DFT results

1. Li$_2$MgSe$_2$ [P4$_2$/nmc]: r²SCAN electronic permittivity by r2SCAN 4.19
2. ZnAl$_2$SiAs$_4$ [I$\bar{4}$]: r²SCAN electronic permittivity by r2SCAN 9.40
3. BaCaMgWN$_4$ [I$\bar{4}$]: r²SCAN electronic permittivity by r2SCAN 5.33
4. MgZnSiO$_4$ [Pnma]: r²SCAN electronic permittivity by r2SCAN 3.04
5. ZnBeO$_2$ [I$\bar{4}$2d]: r²SCAN electronic permittivity by r2SCAN 3.57
6. LiBa2InTe3 [P3m1]: r²SCAN electronic permittivity by r2SCAN 6.17
7. NaBi$_3$S$_5$ [C2/c]: r²SCAN electronic permittivity by r2SCAN 9.84
8. Al$_2$Si$_7$C$_7$N$_2$ [P3m1]: r²SCAN electronic permittivity by r2SCAN 6.03
9. Zn2SnGeN4 [Pc]: r²SCAN electronic permittivity by r2SCAN 6.16
10. Cs$_2$NaAs$_3$O$_9$ [P6$_3$/m]: r²SCAN electronic permittivity by r2SCAN 2.59
11. Mg$_2$Pt$_3$O$_8$ [R$\bar{3}$m]: r²SCAN electronic permittivity by r2SCAN 5.38
12. MgAl$_2$HfN$_4$ [Pc]: r²SCAN electronic permittivity by r2SCAN 4.81